Computed values

interstitial O in non-crystalline In2O3, at a site where it rests at charge 0 as a peroxide ion, with O bonded to In at 2.24 Å, In at 2.37 Å, In at 2.47 Å, and O bonded to In at 2.28 Å, In at 2.29 Å, In at 2.31 Å, Fermi level at the conduction band minimum, against ½O2; DD-PBE0 (remark: a learned potential made the glass; not checked against measurements, and a related check on crystals missed; one site in one model); defect formation energy, q = 0 0.60 eV; defect formation energy, q = -2 -0.77 eV
gaseous C5F12, name: perfluoropentane; B2GP-PLYP-D3(BJ)//ωB97X-D3(BJ); vertical IE 12.67 eV; IP_ad 11.90 eV
Cl-terminated Si(001)-2×1 (except at the reaction site), reaction CH3* + H* → CH4(g) (recombinative desorption) at the two atoms of one dimer (Ge-CH3 and Ge-H), A_cell = 2.36 nm²; HSE06-D3(BJ)//r2SCAN+rVV10 with a ωB97M-V cluster correction (remark: r2SCAN+rVV10 missed its lab check on barriers); energy barrier 2.72 eV; reverse barrier height measured from the adsorbed product state 1.61 eV
amorphous indium gallium zinc oxide with an atomic ratio of In:Ga:Zn = 3:1:2, Zn atom (bonded to 4 O at 1.89 to 2.17 Å), defect-free quenched configuration #7; DFT (r2SCAN) (remark: such values missed their lab check; a learned potential made the glass); zinc-67 quadrupolar coupling C_Q -24.8 MHz; EFG asymmetry parameter η 0.70